DFT results

[DFT-PBEsol] ScVSb, thin film exposing the (001) face, roughly 13 angstroms thick, using the ordered phase's crystallographic axes: unit-cell edge length a = 3.774 Å, b-axis lattice constant = 7.135 Å, average distance from each atom to its closest neighbor = 2.704 Å, distance between the outermost atomic planes = 11.14 Å